Calculated properties

formula & case & method & remark & Hf 4f7/2 XPS peak position on a binding-energy scale zeroed at the adsorbate-free surface's vacuum level and calibrated with one measured line [eV] \\
\hline
amorphous HfO2 with 6.7 OH per nm² & surface Hf atom (bonded to 6 O, and to S of the adsorbate; 3.3 Å below the adsorbate-free surface's top heavy atom) beside intact adsorbed PhSH, coverage 0.84 per nm² & PBEsol ΔSCF on r²SCAN+rVV10 geometries & its lab check passed, but had no case like this; one small patch, and a learned potential made the glass; its calibration, in a metal, may not carry over; less sure for a transition metal in a compound & 20.41 \\
α-cristobalite SiO$_2$ (101) with silanol number α$_{OH}$ = 4.9 nm⁻² (single silanols) & Hf atom (in C7H12HfNO2; bonded to 2 O, N and 5 C, and to O of the surface) of the adsorbed product of the step O-Hf(C5H5)(NMe2)2* + H2O2 → O-Hf(C5H5)(NMe2)(OOH)* + HNMe2 (earlier: HfCp(NMe2)3 binds at O-H and loses NMe2 as HNMe2), 0.61 nm⁻² coverage & r²SCAN ΔSCF on r²SCAN+rVV10 geometries & its lab check passed, but had no case like this; its calibration, in a metal, may not carry over; the product may have lower forms; less sure for a transition metal in a compound & 21.42 \\